r2SCAN+SOC predicts that the (100) surface plane of ZrTi₃Ge₂ in I4mm, no. 107 (thickness t = 3.7 Å) (remark: doubtful: it includes the strain energy of another functional's geometry) has a specific surface energy of 2.06 J/m^2.
HSE gives AgCu₈In₃ in P3m1, no. 156 a density of states within about 0.4 eV of the Fermi energy of 0.243 states/eV per atom.